## Pd9B2 (P-31m)
r²SCAN results
density: 10.78 g/cm³
energy above competing phases: 53 meV/atom
cohesive energy: 4.66 eV/atom
states at Fermi level: 0.40 per eV per atom

## YBi3O6 (I-42m)
r2SCAN+U results
density: 7.95 g/cm³
energy above competing phases: 15 meV/atom

## C11b HfPd₂
r²SCAN results
density: 12.87 g/cm³
energy above competing phases: 9 meV/atom
cohesive energy: 5.67 eV/atom
states at Fermi level: 0.58 per eV per atom

## CuIn₂VSe₄ (C2)
r2SCAN+rVV10 results
density: 5.45 g/cm³
energy above competing phases: 194 meV/atom
cohesive energy: 3.66 eV/atom

## BaGeN₂ (Cmce)
GGA-PBEsol results
density: 6.08 g/cm³
energy above competing phases: -65 meV/atom

## NdMg₂SbO₆ (R3̄)
r²SCAN results
density: 5.16 g/cm³
energy above competing phases: 60 meV/atom

## FrRbS (P63/mmc)
rev-vdW-DF2 results
density: 5.23 g/cm³
energy above competing phases: 51 meV/atom

## alpha-copper indium diselenide
r2SCAN+rVV10 results
density: 5.77 g/cm³
energy above competing phases: -33 meV/atom
cohesive energy: 3.58 eV/atom
states at Fermi level: 0.00 per eV per atom
experiment: density 5.75 g/cm³, cohesive energy 3.239 eV per atom (heat of atomization)

## NaCu₂VO₄ (C2/c)
r²SCAN results
density: 4.23 g/cm³
energy above competing phases: 68 meV/atom
cohesive energy: 4.80 eV/atom

## Cr5O12 (R-3)
r2SCAN+U results
density: 3.02 g/cm³
energy above competing phases: -7 meV/atom

## Ga3AlSb4 (P-43m)
r2SCAN+rVV10 results
density: 5.24 g/cm³
energy above competing phases: 2 meV/atom
cohesive energy: 3.21 eV/atom

## Cu(N₂)(AsF₆) (P2₁/c)
r2SCAN+rVV10 results
density: 3.54 g/cm³
energy above competing phases: 31 meV/atom
cohesive energy: 3.90 eV/atom

## Sc₂IF₅ (Pbam)
r²SCAN results
density: 3.10 g/cm³
cohesive energy: 5.48 eV/atom

## Ra₂GeO₄ (Cmce)
r²SCAN results
density: 7.55 g/cm³
energy above competing phases: 47 meV/atom
cohesive energy: 5.17 eV/atom

## NaAg₃Bi₃AuCr₁₆O₅₆ (I4)
r²SCAN results
density: 4.08 g/cm³
cohesive energy: 4.51 eV/atom

## Cd₄Se₃S₅ (R3)
r²SCAN results
density: 5.19 g/cm³
energy above competing phases: 74 meV/atom
cohesive energy: 2.68 eV/atom

## Ba₂NiGe₂ (P2₁/m)
r²SCAN results
density: 5.33 g/cm³
energy above competing phases: 63 meV/atom
cohesive energy: 3.85 eV/atom
states at Fermi level: 0.34 per eV per atom

## Sn3BN3 (P63/m)
r²SCAN results
density: 5.65 g/cm³
energy above competing phases: 205 meV/atom
cohesive energy: 4.53 eV/atom

## Ag₂₃PbCdO₄(PO₄)₇ (P1)
r2SCANh results
density: 6.61 g/cm³
energy above competing phases: 30 meV/atom

## Y₅CuAgBi (Fmmm)
GGA-PBEsol results
density: 6.66 g/cm³
energy above competing phases: 8 meV/atom
states at Fermi level: 0.93 per eV per atom

## Mn₂CoGa (Imm2)
r²SCAN results
density: 7.56 g/cm³
energy above competing phases: 40 meV/atom
cohesive energy: 3.74 eV/atom
states at Fermi level: 0.29 per eV per atom

## LaPt4 (P6/mmm)
r²SCAN results
density: 16.23 g/cm³
energy above competing phases: 115 meV/atom
cohesive energy: 6.12 eV/atom
states at Fermi level: 0.91 per eV per atom

## CoGa₃ (Cmmm)
r²SCAN results
density: 7.15 g/cm³
energy above competing phases: 34 meV/atom
cohesive energy: 3.46 eV/atom
states at Fermi level: 0.39 per eV per atom

## Rb₃ScBr₆ (P2₁/c)
r2SCAN+rVV10 results
density: 3.77 g/cm³
energy above competing phases: -20 meV/atom
cohesive energy: 3.59 eV/atom